DFT results

compound  theory  remark  energy of a form that breaks surface bonds, relative to the lowest intact form [eV]
Al_3/α-cristobalite SiO2(101) with 4.9 single Si–OH groups per nm²  r2SCAN+rVV10  this method missed its lab check; reactions weren't searched for, so a lower one may exist  -2.12